First-principles data

SbBO3 (#2) was studied in r2SCAN + spin-orbit coupling, where its valence-band spin splitting equals 0.00 meV, its linear spin-splitting coefficient for holes equals 0.00 eV Å, its conduction band spin-splitting energy equals 0.00 meV and its coefficient α of the linear-in-k spin splitting in the conduction band equals 0.00 eV Å.
Ac2NiO4 (#139) was studied in r2SCAN+U, where its electron DOS mass m_de equals 0.51 m0, its conduction-band effective DOS at 300 K equals 9.2e+18 cm⁻³, its splitting between the lowest CB and the next like-spin CB equals 1.17 eV, its effective mass of holes equals 1.0 m0, its density-of-states mass m_d* for holes equals 3.1 m0 and its hole effective density of states (Nv) at 300 K equals 1.3e+20 cm⁻³.
Y2Pd14B5 (#141) was studied in DFT-r2SCAN, where its Y 4d orbital occupancy per atom equals 1.9, its band center ε_4d − E_F of occupied Y states equals -3.43 eV, its Pd 4d orbital occupancy per atom equals 9.2, its band center ε_4d − E_F of occupied Pd states equals -3.41 eV, its B 2p orbital occupancy per atom equals 2.4 and its band center ε_2p − E_F of occupied B states equals -4.32 eV.
Within DFT-r2SCAN, CuP3O9 (#9) is found to have a second-order elastic constant C44 of 50.5 GPa, a second-order elastic constant C55 of 54.6 GPa, a second-order elastic constant C66 of 64.9 GPa, a second-order elastic constant C15 of -14.9 GPa, a second-order elastic constant C25 of 1.3 GPa and a second-order elastic constant C35 of -3.5 GPa.
Mg2CoNi2Zn5 (#127) was studied in DFT-r2SCAN, where its electronic DOS at the Fermi energy equals 0.31 per eV per atom.
Within DFT-r2SCAN, ZnIn14Ga (#65) is found to have a spectral width of the indefinite-permittivity range of 0.00 eV and a ⟨ε_2^inter⟩ (800–2500 nm) of 44.
Within DFT-r2SCAN, SnB12H12 (#15) is found to have a formation energy from the elements of -0.2 eV per atom.
Sc2Pd5Ga (Pbam) was studied in DFT-r2SCAN (remark: metallic, and in good metals electrons carry most of the heat), where its ratio of bulk modulus to shear modulus equals 4.84, its v_l equals 4.59 km/s, its S-wave velocity V_S equals 1.85 km/s, its average speed of sound equals 2.09 km/s, its Debye temperature equals 248 K and its glass limit of κ_lat equals 0.73 W m-1 K-1.
Within DFT-r2SCAN, Sr2PdAu3Zn4 (#115) is found to have a Sr-4d N(E_F) per eV per Sr atom of 0.54, a Pd-4d N(E_F) per eV per Pd atom of 0.19, an Au-5d N(E_F) per eV per Au atom of 0.064 and a Zn-3d N(E_F) per eV per Zn atom of 0.006.
Within DFT-r2SCAN, Sr5Mg4Ag (#123) is found to have a Sr–Ag nearest-neighbor distance of 3.44 Å and a Sr–Mg nearest-neighbor distance of 3.60 Å.
Ca3PtO6 (#148) was studied in DFT-r2SCAN, where its mean Bader charge on calcium atoms equals 1.59 e, its mean Bader charge on platinum atoms equals 1.98 e and its mean Bader charge on oxygen atoms equals -1.13 e.
Within DFT-r2SCAN, MoIr2Pt (Ama2) is found to have a formation energy from the elements of -0.3 eV per atom.
Within DFT-r2SCAN, Rb3(AsF6)Cl2 (#12) is found to have an As–F nearest-neighbor distance of 1.74 Å, a Rb–F nearest-neighbor distance of 3.01 Å and a Rb–Cl nearest-neighbor distance of 3.09 Å.
GaP3O9 (#14) was studied in DFT-r2SCAN, where its G equals 40.5 GPa, its elastic modulus (E) equals 98.3 GPa, its Poisson ratio equals 0.21, its crystallographic density D_x equals 2.70 g/cm^3, its bulk modulus under hydrostatic loading equals 56.0 GPa and its elastic anisotropy (universal index) equals 0.28.
Within DFT-r2SCAN, Ti4Sb2N (Pbam) is found to have an absolute value of the nuclear quadrupole coupling constant of nitrogen of 1.04 MHz and a maximum nitrogen nuclear quadrupole resonance (NQR) frequency of 0.864 MHz.
Within DFT-r2SCAN, Y2Pt2Al (C2/c) is found to have a perceptual lightness L* of 78, a CIELAB a* (+ red, − green) of 1, a b* of 10 and a CIE 1976 a,b chroma of 10.